Calculations on alpha-Sn (+1% (111) biaxial strain, out-of-plane dimension fixed) with GFN1-xTB (tight binding) yield a strain energy per atom of 2.983 meV per atom and an avg. in-plane stress (+ = tension) of 1.312 GPa.

With r2SCAN, we obtain for MgSnN2 (space group P3m1) an elastic stiffness constant C44 of 53.77 GPa.

Calculations on Zr2RuN3 (space group P-3m1) with MS2 yield a DOS within ~0.2 eV of E_F of 0.325 states/eV per atom.

Calculations on Ba2ZrTiO6 (space group Fm-3m) (+1.5% uniaxial deformation along [110]) with PBE yield a directional harmonic mean hole mass ⟨1/m_h*⟩⁻¹ of 1.218 m_e, a strain energy per atom of 2.431 meV per atom and an axial stress under uniaxial loading (tensile positive) of 3.671 GPa.